compound  symmetry  case  method  result
ZrTiSe2Te2  P3m1  -0.5% uniaxial strain parallel to [11-20]  rVV10  lowest Γ-point phonon frequency excluding acoustic modes (imaginary reported as negative) 23.85 1/cm
Mg2ScCu  I4/mmm  -  PET-OMat-S (machine-learned potential)  lowest Γ-point phonon frequency excluding acoustic modes (imaginary reported as negative) 59.00 1/cm
CuSnBi  F-43m  at a pressure of 4.5 GPa  PBEsol+D3(BJ)  lowest Γ-point phonon frequency excluding acoustic modes (imaginary reported as negative) 112.8 1/cm
Co2RhNi3Mg6  Immm  +2% (001) biaxial strain, out-of-plane dimension fixed  GGA-PBEsol  lowest Γ-point phonon frequency excluding acoustic modes (imaginary reported as negative) 63.27 1/cm
AlB2-type chromium diboride  -  -  r²SCAN  lowest Γ-point phonon frequency excluding acoustic modes (imaginary reported as negative) 421.9 1/cm
W4S5Se3  P3m1  at 1.5 GPa  CHGNet 0.3.0+D3(BJ) (machine-learned potential)  lowest Γ-point phonon frequency excluding acoustic modes (imaginary reported as negative) 12.19 1/cm
CaAg2SiS4  I-42m  -  GGA-PBEsol  lowest Γ-point phonon frequency excluding acoustic modes (imaginary reported as negative) 27.33 1/cm; orientationally averaged electronic relative permittivity εr,∞ 6.091; direction-averaged n(0) 2.468; double refraction (ne − no) -0.031
HfZrSe3Te  P3m1  -0.75% uniaxial strain parallel to [1-100]  HSE06+D3(BJ)  lowest Γ-point phonon frequency excluding acoustic modes (imaginary reported as negative) 29.75 1/cm